At the DFT-r2SCAN level, a neutral Se antisite on the Te site (Se_Te) in Rb2TeSe2 (Cc) (30-atom supercell, referenced to the pure elements) shows a formation energy of 0.14 eV.